DFT results

| formula | space group | case | method | result |
|---|---|---|---|---|
| FeMnYSi<sub>2</sub> | I-4m2 | - | PBEsol+DMFT | maximum dynamically screened moment of a d shell in the paramagnetic state 2.029 μ_B; max. instantaneous d moment 2.610 μ_B |
| Ga<sub>3</sub>Fe<sub>4</sub>Ge | P4/mmm | - | PBEsol+DMFT | maximum dynamically screened moment of a d shell in the paramagnetic state 0.669 μ_B; max. instantaneous d moment 1.798 μ_B; effective mass enhancement 1.694 |
| VCr2 | Fd-3m | - | PBEsol+DMFT | maximum dynamically screened moment of a d shell in the paramagnetic state 0.289 μ_B; max. instantaneous d moment 1.951 μ_B; effective mass enhancement 1.296 |
| CaPd2GeAs | Fmm2 | - | PBEsol+DMFT | maximum dynamically screened moment of a d shell in the paramagnetic state 0.012 μ_B; max. instantaneous d moment 0.702 μ_B; effective mass enhancement 1.016 |
| Ti6HfV2In3 | Cmmm | - | PBEsol+DMFT | maximum dynamically screened moment of a d shell in the paramagnetic state 0.545 μ_B; max. instantaneous d moment 1.955 μ_B; effective mass enhancement 1.276 |
| Ni<sub>2</sub>Co<sub>2</sub>Ru | R-3m | (0001) biaxial strain, ε = -0.8% | PBEsol+DMFT | maximum dynamically screened moment of a d shell in the paramagnetic state 0.908 μ_B; max. instantaneous d moment 1.663 μ_B; effective mass enhancement 2.207 |
| In<sub>2</sub>Pd<sub>3</sub>S<sub>2</sub> | R-3m | - | PBEsol+DMFT | maximum dynamically screened moment of a d shell in the paramagnetic state 0.038 μ_B; max. instantaneous d moment 0.788 μ_B; effective mass enhancement 1.034 |
| Ga<sub>4</sub>Re<sub>3</sub>MnSi<sub>4</sub> | I4mm | - | PBEsol+DMFT | maximum dynamically screened moment of a d shell in the paramagnetic state 0.078 μ_B; max. instantaneous d moment 1.761 μ_B; effective mass enhancement 1.093 |
| Cu<sub>4</sub>Ru | R-3m | - | PBEsol+DMFT | maximum dynamically screened moment of a d shell in the paramagnetic state 0.297 μ_B; max. instantaneous d moment 1.552 μ_B; effective mass enhancement 1.223 |
| VCa<sub>3</sub>O<sub>4</sub> | P2/c | - | PBEsol+DMFT | maximum dynamically screened moment of a d shell in the paramagnetic state 2.932 μ_B; max. instantaneous d moment 3.002 μ_B |
| Pd2Fe7 | P-31m | - | PBEsol+DMFT | maximum dynamically screened moment of a d shell in the paramagnetic state 2.451 μ_B; max. instantaneous d moment 2.714 μ_B |
| ZnPtCoTa | I-4m2 | - | PBEsol+DMFT | maximum dynamically screened moment of a d shell in the paramagnetic state 0.183 μ_B; max. instantaneous d moment 1.425 μ_B; effective mass enhancement 1.196 |